At the r2SCAN+rVV10 level, BaCrF6 (R-3m) shows a max. atomic moment of 1.60 Bohr magnetons, a magnetisation μ0M of 0.21 T and an energy change from FM to the most stable non-FM ordering of 1 meV per magnetic atom.
At the r2SCAN+rVV10 level, AuCl (Ibam) shows a ΔEf of -0.26 eV per atom. Measurements on AuCl (I41/amd) find a formation enthalpy of -35.2 kJ/mol, or -0.182 eV/atom (298 K).
At the r2SCAN+rVV10 level, MnGeTe3 (Cc) shows a net magnetization of 0.00 μB/atom.
At the r2SCAN+U level, NiFe3F8 (P-3m1) shows a net magnetization of 0.83 μB/atom.
At the PBE level, Cs2AgInCl6 double perovskite (Fm-3m) shows a density of 3.84 g/cc, a formation energy with respect to competing phases of -4 meV per atom and a cohesive energy per atom of 2.91 eV per atom.
According to HSE06, Rb3NaMo2O8 (P-3m1) has a ΔEf of -2.10 eV per atom.
According to r2SCAN, Hf5Ir3B (P6_3/mcm) has a ΔEf of -0.80 eV per atom.
According to vdW-DF-cx, tungsten sulfide selenide (WSeS) (R3m) has a calculated band gap of the free-standing monolayer of 1.80 eV.
According to HSE06, LiY2NbO6 (P2_1/c) has a calculated minimum direct band gap of 5.29 eV.
At the r2SCAN+rVV10 level, KCoCl3 (C2/c) shows a calculated minimum direct band gap of 1.89 eV.
According to r2SCAN, SrNiAs (P-6m2) has an elastic shear modulus of 40 GPa and a modulus of elasticity of 101 GPa.
At the r2SCAN level, MnVO4 (Cmmm) shows a max. atomic moment of 2.68 Bohr magnetons, a magnetisation μ0M of 0.82 T, an absolute value of the spin polarization at EF of 100 % and an energy change from FM to the most stable non-FM ordering of 15.1 meV per magnetic atom.